GaAl2As3 (I-4m2), neutral Ga self-interstitial (Ga_i), 30-site supercell, all Δμ = 0 relative to the elemental phases by LAK (remark: doubtful: it includes the strain energy of another functional's geometry) → E_f 4.15 eV
(110) ordered Ta0.25Nb0.75 surface (Fm-3m), 9.4 Å thick by r²SCAN → workfunction 4.69 eV
Si2CGe (P-4m2), neutral C vacancy, 32-atom cell, from the pure elements by PET-MAD-S 1.6 (machine-learned potential) → E_f 1.17 eV
NaBiTi2O6 (R3), neutral Ti monovacancy (V_Ti) (6-fold site), periodic cell with 30 atoms by r²SCAN → mean radial shift ⟨Δr⟩ of the defect's first neighbours (negative if inward) 0.275 Å, maximum change in position of a host atom 0.612 Å
GeSb2Te4 (R3m), sheet, 1 layer by r²SCAN+rVV10 (remark: doubtful) → CBM depth below vacuum 4.70 eV
(010) TaNbO5 surface (P21/m), 7.7 Å thick by PBEsol → theoretical smallest direct gap 2.891 eV
(010) CoNiSi2 surface (Pmc21), 11.5 Å thick by PBEsol → workfunction 4.26 eV
beta-GaTe, two-dimensional (2D) nanosheet, 1-layer by rev-vdW-DF2 → nearest-neighbor distance averaged over all atoms 2.570 Å, separation of the outermost nuclei along the surface normal 5.013 Å, a-axis lattice constant 4.098 Å
(111) L12-ordered Fe3Pt surface, 8.5 Å thick by revPBE → magnetization M 2.20 μB/atom
ordered Hf0.5Zr0.5SSe (Pm), neutral Hf self-interstitial (Hf_i), 24-site supercell, all Δμ = 0 relative to the elemental phases by r²SCAN+D3(BJ) → E_f -1.26 eV
ScLuO3, (001) film, about 12 Å thick (on the ordered crystal's own axes) by revTPSS → CBM depth below vacuum 2.00 eV
(010) HfTiC surface (Cmmm), 15.3 Å thick by PBEsol → E_surf 2.69 J m-2